Simulation summary

product complex of the gas-phase protolysis Rh(C2H4)2Cp + CH3CH2OH → Rh(CH3CH2O)(C2H4)2 + CpH, singlet
functional: ωB97M-V//ωB97X-D3(BJ)
remark: not checked against measurements
enthalpy at 298 K relative to the separated reactants: 105.0 kJ/mol

pre-reactive complex for the protonolysis reaction W(OH)2F4 + H2O → W(OH)3F3 + HF in the gas phase, singlet
functional: ωB97M-V//ωB97X-D3(BJ)
remark: not checked against measurements
enthalpy at 298 K relative to the separated reactants: -44.0 kJ/mol

pre-reaction complex of the gas-phase insertion CuCl + SiHCl → Cu(SiHCl2), singlet
functional: r2SCAN-D4//ωB97X-D3(BJ)
remark: not checked against measurements
enthalpy at 298 K relative to the separated reactants: -224.0 kJ/mol

product adduct in the gas-phase ligand-exchange reaction of IrCl3 with AlI3 to give IrCl2I and AlClI2, triplet
functional: PBE0-D3(BJ)//ωB97X-D3(BJ)
remark: not checked against measurements; strong spin-orbit coupling is left out
enthalpy at 298 K relative to the separated reactants: -241.9 kJ/mol

pre-reactive complex for the protonolysis reaction Sn(CH3)(OH)3 + H2O → Sn(OH)4 + CH4 in the gas phase, singlet
functional: r2SCAN-D4//ωB97X-D3(BJ)
remark: not checked against measurements
enthalpy at 298 K relative to the separated reactants: -44.4 kJ/mol

pre-reactive complex for the oxidative addition reaction RhCl(CO) + PH3 → RhH(PH2)Cl(CO) in the gas phase, triplet
functional: PW6B95-D3(BJ)//ωB97X-D3(BJ)
remark: not checked against measurements
enthalpy at 298 K relative to the separated reactants: -86.7 kJ/mol

reactant complex of the gas-phase ligand exchange Ni(EtCp)2 + AlCl3 → Ni(EtCp)Cl + Al(EtCp)Cl2, triplet
functional: r2SCAN-D4//ωB97X-D3(BJ)
remark: not checked against measurements
enthalpy at 298 K relative to the separated reactants: -90.8 kJ/mol

the product complex of the gas-phase ligand exchange In(C2H5)Cl2 + Zn(C2H5)2 → In(C2H5)2Cl + Zn(C2H5)Cl, singlet
functional: PBE0-D3(BJ)//ωB97X-D3(BJ)
remark: not checked against measurements
enthalpy at 298 K relative to the separated reactants: -145.3 kJ/mol